low-density a-InGaZnO4 (ρ = 4.75 g/cm³), In atom (bonded to 4 O at 1.99 to 2.14 Å), sample 7, generated by quenching, no defect introduced
functional: HSE06 on r2SCAN geometries
remark: such values missed their lab check, which had only other elements; a learned potential made the glass
nuclear quadrupole interaction constant C_Q(¹¹⁵In): -375 MHz

amorphous In2O3 (a-In2O3), In atom (bonded to 5 O at 2.09 to 2.16 Å), sample 1, generated by quenching, no defect introduced
functional: r2SCAN with semicore states
remark: such values missed their lab check, which had only other elements; a learned potential made the glass
nuclear quadrupole interaction constant C_Q(¹¹⁵In): 217 MHz

amorphous In-Ga-Zn oxide (In:Ga:Zn = 2:1:1), In atom (bonded to 5 O and 1 H; to 5 O without the defect; 1.96 Å from the defect) at interstitial H (charge -1; as H on metal; nearest metals Zn at 1.7 Å, In at 2.0 Å, Ga at 2.7 Å, In at 3.2 Å and In at 3.3 Å)
functional: HSE06 on r2SCAN geometries
remark: such values missed their lab check, which had only other elements; a learned potential made the glass; usually not the lowest form at this charge
nuclear quadrupole interaction constant C_Q(¹¹⁵In): -98 MHz

non-crystalline In–Ga–Zn oxide with [In]:[Ga]:[Zn] = 4:2:3, In atom (bonded to 5 O; to 6 O without the defect; 2.77 Å from the defect) at an O vacancy holding two H (charge +2; as one H on metal and a hydroxyl; the missing O was bonded to 3 In and 1 Zn; nearest metals In at 2.0 Å, Zn at 2.1 Å, In at 2.3 Å, In at 2.7 Å and Ga at 3.1 Å)
functional: LAK on r2SCAN geometries
remark: such values missed their lab check, which had only other elements; a learned potential made the glass
nuclear quadrupole interaction constant C_Q(¹¹⁵In): 214 MHz

non-crystalline In–Ga–Zn oxide with [In]:[Ga]:[Zn] = 4:1:1, In atom (bonded to 5 O at 2.04 to 2.16 Å), sample 1, generated by quenching, no defect introduced
functional: r2SCAN with semicore states
remark: such values missed their lab check, which had only other elements; a learned potential made the glass
nuclear quadrupole interaction constant C_Q(¹¹⁵In): 170 MHz

amorphous In-Zn-O with In:Zn = 5:1, In atom (bonded to 5 O; 2.85 Å from the defect) at interstitial H (charge -1; as a hydroxyl; nearest metals In at 2.4 Å, In at 2.7 Å, In at 2.7 Å, In at 2.7 Å and In at 2.8 Å)
functional: HSE06 on r2SCAN geometries
remark: such values missed their lab check, which had only other elements; a learned potential made the glass; it may ionize in a larger cell; metals trap two of the electrons, and in HSE06 such forms are almost never as stable as charge +1
nuclear quadrupole interaction constant C_Q(¹¹⁵In): 176 MHz

amorphous In-Ga-O with In:Ga = 3:1, In atom (bonded to 5 O; 2.63 Å from the defect) at an O vacancy (charge +2; the missing O was bonded to 3 In; nearest metals In at 2.3 Å, In at 2.5 Å, In at 2.6 Å, In at 2.6 Å and Ga at 3.5 Å)
functional: LAK on r2SCAN geometries
remark: such values missed their lab check, which had only other elements; a learned potential made the glass
nuclear quadrupole interaction constant C_Q(¹¹⁵In): 280 MHz